Simulation summary

crystal & symmetry & system & functional & result & measured \\
\hline
C1 Ta3 & R$\bar{3}$m, #166 & - & r2SCAN meta-GGA & electrons per atom (filled shells, Ta 5d) 3.9; band centre from the Fermi level (filled shells, Ta 5d) -2.58 eV; electrons per atom (filled shells, C 2p) 3.3; band centre from the Fermi level (filled shells, C 2p) -4.87 eV & - \\
Ag6Au5Sb & C2/m & 121Sb Mössbauer spectrum & r2SCAN meta-GGA & isomer shift against InSb (Sb) -2.56 mm/s; quadrupole coupling (Sb) 6.94 mm/s; field gradient Vzz (Sb) -15.8 ×10²¹ V/m²; field gradient's asymmetry (Sb) 0.04 & - \\
In2 Sc1 Zr1 & Cmmm, #65 & - & r2SCAN meta-GGA & formation energy -0.5 eV/atom & - \\
Cu1 O6 Se2 Tl2 & C2/m, #12 & - & r²SCAN+rVV10 shifted to the HSE06 gap & refractive index at long wavelengths 2.06; electronic permittivity 4.23; refractive index at 589 nm 2.14; birefringence at long wavelengths 0.160; birefringence at 589 nm 0.200; Abbe number 15 & - \\
cubic BaF$_{2}$ & - & - & r²SCAN shifted to the HSE06 gap & refractive index at long wavelengths 1.50; electronic permittivity 2.26; refractive index at 589 nm 1.51; Abbe number 91; onset of direct absorption at 1 per μm 8.88 eV; calculated onset above band gap 0.12 eV & refractive index = 1.46 (infrared window material), electronic permittivity = 2.15 (fluorite, 298 K) \\
BaMg2In2 & I4/mmm & - & r2SCAN meta-GGA & absorption of a small sphere in water (400 to 700 nm) 20 μm²/μm³; absorption of a small sphere in water (700 to 1350 nm) 6.7 μm²/μm³ & - \\
N2 O1 Sr1 W1 & P1, #1 & - & r2SCAN meta-GGA & mean Bader charge (Sr) 1.59 e; mean Bader charge (W) 2.68 e; mean Bader charge (O) -1.32 e; mean Bader charge (N) -1.47 e & - \\
Ba2Mg12Al5 & R-3m & - & r2SCAN meta-GGA & interband ε2 (0.5 eV) 98; interband ε2 (0.75 eV) 89; interband ε2 (1 eV) 75; interband ε2 (1.25 eV) 52; interband ε2 (1.5 eV) 40; interband ε2 (2 eV) 25 & - \\